First-principles data

[rev-vdW-DF2//r2SCAN+rVV10] Si0.5Ge0.5(100)-(2×1), with one Cl on each dimer atom, etch step (*Si)SiCl3 → *SiCl + SiCl2(g) (SiCl2 leaving; once the site has reacted with 2 Cl2), at the Si that starts bonded to Cl at 2.05, Cl at 2.05, Cl at 2.06 and Si at 2.46 Å, whose 2.06 Å bond breaks, whose 2.46 Å bond breaks, 1.22 nm² cell (remark: r2SCAN+rVV10 missed its lab check on barriers; includes the strain of a crowded layer; one random arrangement of the alloy): activation barrier = 0.61 eV, overall barrier (largest rise from any state to a later one, desorption included) = 0.92 eV
[ωB97X-D3(BJ)] NbBr5···H2O2 precursor complex on the gas-phase protolysis pathway to Nb(OOH)Br4 + HBr, S = 0: H-Br distance (bond that the reaction forms) = 2.40 Å, H-Br Mayer bond order (bond that the reaction forms) = 0.07
[harmonic transition-state theory on r2SCAN+rVV10//rev-vdW-DF2] the reaction SiH2Cl2* → SiH2Cl* + Cl* on Co/Si-terminated CoSi(100) precovered with 1.3 iPr-amd per nm², 1.56 nm² cell, iPr-amd: N,N'-diisopropylacetamidinate (remark: the same calculation in rev-vdW-DF2 missed its lab check on clean surfaces' barriers; it may split as it lands; the barrier may be too high, as the path starts above the reactants' lowest state; the slab's lower magnetic state isn't used): log10 of the forward rate constant in s⁻¹ (200 °C) = 6.9, log10 of the forward rate constant in s⁻¹ (300 °C) = 8.0, log10 of the forward rate constant in s⁻¹ (400 °C) = 8.7
[DFT-r2SCAN] regular C-C bond with added NH near the interface of SiO2 on the polar faces of 4H-SiC (model 4), 1.1 Å deep in 4H-SiC, interface 1, Si-face (0001) 4H-SiC/SiO2 (remark: one site in one model; the defect moves or rebonds away from this site; a lower structure may be missing; its depth differs with its charge; not checked against measurements): binding energy (positive if bound) relative to a free NH radical (charge +1 before and after) = 5.09 eV
[RPBE//r2SCAN+rVV10] OH-terminated amorphous HfO2 (6.7 OH nm⁻²), reaction O-H* + TiCl4 → O-TiCl3* + HCl (first ligand exchange), A_cell = 1.19 nm² (remark: r2SCAN+rVV10 missed its lab check on barriers; a higher saddle may lie on the way; a lower path may exist; no saddle was found; one patch of a glass that a learned potential made): activation barrier (from the adsorbed state) = 0.10 eV
[DFT-PBEsol] (101)-oriented alpha-cristobalite SiO2 with 4.9 Q3 Si-OH surface sites per nm², band of the antisymmetric Si-O stretch of O bonded to two Si (one mode per cell) at the reacting site before the step O-SiMe3* + MoO2Cl2 → O-MoO2Cl* + SiMe3Cl (earlier: SiMe3(NMe2) binds at O-H and loses NMe2 as HNMe2), 1.6 nm² per periodic cell (remark: not checked against measurements): infrared intensity (per cell, field normal to the surface) = 350 km/mol
[HSE06 on r2SCAN geometries] amorphous indium gallium oxide with an atomic In:Ga ratio of 1:1, In atom (bonded to 5 O; 3.56 Å from the defect) at an O vacancy (charge +2; the missing O was bonded to 1 In and 2 Ga; nearest metals Ga at 2.1 Å, In at 2.3 Å, Ga at 2.4 Å, Ga at 3.0 Å and In at 3.5 Å) (remark: such values missed their lab check, which had only other elements; a learned potential made the glass): quadrupole coupling C_Q of ¹¹⁵In = -253 MHz
[DFT-r2SCAN] layered hexagonal BeO alloyed with Zn (25% of the cation sublattice), flat layers imposed, 0 GPa, Be36Zn12O48 quasirandom supercell, single configuration (remark: the same calculation in HSE06 missed its lab check): computed band gap (counting any defect levels) = 3.88 eV
[HSE06 on r2SCAN geometries] amorphous gallium zinc oxide with an atomic Ga:Zn ratio of 2:1, O atom (bonded to 2 Ga and 2 Zn; 3.07 Å from the defect) at an O vacancy (charge 0; the missing O was bonded to 2 Ga and 1 Zn; nearest metals Zn at 1.3 Å, Ga at 1.6 Å, Ga at 2.8 Å, Ga at 3.2 Å and Ga at 3.5 Å) (remark: such values missed their lab check; a learned potential made the glass; includes a lasting rearrangement of the glass): quadrupole coupling C_Q of ¹⁷O = -4.05 MHz
[DFT-HSE06] 4H-SiC (space group P63mc), Cl on C's site next to Ga on Si's site, 4H polytype, charge +1, spin 1/2, on the hexagonal site of C and the hexagonal site of Si, about Cs symmetry, nucleus: C with 4 Si at 1.83 to 1.91 Å, 1.83 Å from the atom with the most spin: principal ¹³C hyperfine value (smallest in size) = 25.7 MHz, principal ¹³C hyperfine value (middle in size) = 25.9 MHz, principal ¹³C hyperfine value (largest in size) = 30.7 MHz, core-polarization part of the isotropic ¹³C hyperfine coupling = 0.18 MHz
[r2SCAN on HSE06 geometries] AlN (aluminum nitride), yttrium-vacancy pair (Y_Al–Va_N), charge 0, spin 1/2, about Cs symmetry, nucleus: Al with 3 N at 1.86 to 1.93 Å, 2.98 Å from the atom with the most spin, mean of 2 alike (remark: the sign means little, as η is near 1): quadrupole coupling eQVzz/h of ²⁷Al = -5.43 MHz
[ωB97M-V without VV10//ωB97X-D3(BJ)] gaseous Hf(OMe)4(OMe2), name: (dimethyl ether)tetramethoxohafnium: dipole moment = 1.40 D
[harmonic transition-state theory on RPBE//rev-vdW-DF2] dissociation of adsorbed Al(CH3)I into adsorbed Al(CH3) and I on Cu(111): log10 of the backward rate constant in s⁻¹ (300 °C, per site at unit coverages) = 10.9
[DFT (LDA)] an α-In2Se3-type monolayer of Ga2SeTe2 (Se-Ga-Te-Ga-Te from the bottom), the polar form is the one with its fourfold metal below, in a form that is polar, but stacked as AbBaC, on the polar form's lattice (remark: not checked against measurements; rough, as the gap is nearly or fully closed; the gap closes away from the polar form, so it's sensitive to the k-mesh): energy relative to the polar form = 4.86 meV per 5-atom cell
[r2SCAN on r2SCAN+rVV10 geometries] bare (0001)-oriented cobalt surface, intact adsorbed MeSO3H, at a coverage of 1.19/nm² (remark: at best metastable, as a reacted form is lower): work function with the adsorbate = 5.29 eV
[DFT-r2SCAN] Pca2₁ Hf0.5Zr0.5O2 with 3.12% Al on cation sites and 1.56% H on anion sites, 0 GPa, Zr16Hf15AlO63H quasirandom supercell, single configuration (remark: not checked against measurements): Hill bulk modulus = 207 GPa, Hill shear modulus = 108 GPa
[r2SCAN on HSE06 geometries] Si2N2O (space group Cmc21), C on N's site next to P on Si's site, charge -1, spin 1/2, about C1 symmetry, nucleus: O with 1 Si at 1.63 Å and 1 P at 1.74 Å, 1.74 Å from the atom with the most spin (remark: this charge is never the stable one): quadrupole coupling eQVzz/h of ¹⁷O = -5.09 MHz, net spin on the atom (in its Voronoi cell) = 0.164 electrons
[B3LYP-D4/C-PCM] first intermediate in the aqueous cleavage of the Ti-O bond of TiF3-OSi(OH)3 (a cluster model of a silicate of Ti) by H3PO4, 3 further explicit waters, etchant at 1 mol/L, a path on which the metal first binds the new group; at this point: with the bond whole and a new group other than water on the metal: Ti-O distance (bond to the leaving group) = 1.812 Å
[DFT-PBEsol] layered hexagonal Al0.67Sc0.33N alloyed with Y (16.7% of the cation sublattice), flat layers imposed, Al24Sc16Y8N48 SQS supercell, one configuration, coherent with wurtzite (0001) at -1% biaxial strain (remark: not checked against measurements): lattice constant a = 3.379 Å, lattice constant c = 4.612 Å
[r2SCAN+rVV10] LaF3 (0001) surface, ligand transfer F* + BBr3 → Br* + BFBr2, which hands Br to a top La atom (originally bonded to 9 F), 1.33 nm² slab cell (remark: this method missed its lab check on barriers; a lower path may exist; a more strongly bound state lies off this path): overall barrier (largest rise from any state to a later one, desorption included) = 1.28 eV
[r2SCAN on HSE06 geometries] diamond (carbon), substitutional lithium (Li_C), charge -2, spin 1/2, about C3v symmetry, nucleus: Li with 7 C at 1.70 to 2.40 Å, part of the defect, 1.86 Å from the atom with the most spin: isotropic ⁷Li hyperfine coupling a = 18.3 MHz, axial ⁷Li hyperfine coupling b (A∥ = a + 2b) = 5.83 MHz, quadrupole coupling eQVzz/h of ⁷Li = -0.57 MHz, net spin on the atom (in its Voronoi cell) = 0.081 electrons
[DFT-r2SCAN] amorphous InGaZnO_x (In/Ga/Zn molar ratio 5/1/3), O atom (bonded to 2 In and 2 Zn; 2.87 Å from the defect) at an O vacancy (charge +2; the missing O was bonded to 3 In and 1 Zn; nearest metals Zn at 2.2 Å, In at 2.4 Å, In at 2.5 Å, In at 2.6 Å and In at 3.0 Å) (remark: not checked against measurements; a learned potential made the glass; without the cell's charged background, about 0.2 eV higher per unit of positive charge; with the core hole its sign may differ): initial-state O 1s binding-energy shift (relative to its element's mean in the defect-free film) = 0.71 eV, initial-state O 1s binding-energy shift (relative to the same atom without the defect) = 0.43 eV
[DFT-HSE06] HfZrO4 (HZO) (space group Pc, monoclinic), yttrium-vacancy pair (Y_Zr–Va_O), polar orthorhombic phase, Hf and Zr in alternate (001) planes, charge 0, spin 1/2, on the O site with 1 Hf and 2 Zr at a mean 2.11 Å, about C1 symmetry, nucleus: Hf with 6 O at 2.03 to 2.20 Å, with the most spin: net spin on the atom (in its Voronoi cell) = 0.234 electrons, net s spin on the atom (in its PAW sphere) = 0.004 electrons, net p spin on the atom (in its PAW sphere) = 0.006 electrons, net d spin on the atom (in its PAW sphere) = 0.096 electrons
[DFT-r2SCAN] amorphous InGaZnO_x (In/Ga/Zn molar ratio 2/3/1), Ga atom (bonded to 5 O; to 4 O without the defect; 2.77 Å from the defect) at an O vacancy holding two H (charge +2; as one H on metal and a hydroxyl; the missing O was bonded to 1 In and 2 Ga; nearest metals Ga at 1.9 Å, In at 1.9 Å, Ga at 3.1 Å, Ga at 3.2 Å and Ga at 3.6 Å) (remark: such values missed their lab check; a learned potential made the glass; includes a lasting rearrangement of the glass): quadrupole coupling C_Q of ⁷¹Ga = -8.2 MHz, field-gradient asymmetry η = 0.54